First-principles data

a shorted capacitor of polar (Pca21) Hf0.5Zr0.5O2 (001) between Ru(0001) electrodes (8 cation planes thick, ordered alloy, hcp Ru strained to fit the film, abrupt single-domain model, polarization counted from cubic fluorite, polarized from bottom to top, with one O vacancy in the outermost layer at the top interface, one per 79 Å², neutral cell) was studied in r²SCAN+rVV10 (remark: not checked against measurements; the electrode is strained by up to 5.9%), where its distance from the emptied site to the nearest Zr (after relaxation) equals 2.35 Å, its distance from the emptied site to the nearest Ru (after relaxation) equals 2.28 Å, its distance from the emptied site to the nearest O (after relaxation) equals 2.45 Å and its distance from the emptied site to the nearest Hf (after relaxation) equals 2.00 Å.